Computed values

Crystal; Symmetry; Functional; Distance to the next valence band of its spin [eV]
monoclinic LaGdCl3; C2/m; r²SCAN+rVV10; 0.16
cubic TlHg2UCl6; Fm-3m; r²SCAN+U; 0.00
monoclinic CaNF; C2/m; DFT (r2SCAN); 0.18
triclinic PbOsF6; P-1; DFT (r2SCAN); 0.57
orthorhombic CaFeOSe; Pnma; DFT (r2SCAN); 0.00
trigonal NiGa2S4; P-3m1; r²SCAN+rVV10; 0.05
monoclinic Li2PuSe3; C2/m; DFT (r2SCAN); 0.06
double perovskite Sr2TbRuO6; -; DFT (r2SCAN); 0.13
AmGeF7; P21; DFT (r2SCAN); 0.00
rhombohedral KNa2NpF6; R3; DFT (r2SCAN); 0.12
orthorhombic CsGdMnO3; Cmcm; r²SCAN+U; 0.00
orthorhombic TcI2Cl2; Immm; r²SCAN+rVV10; 0.18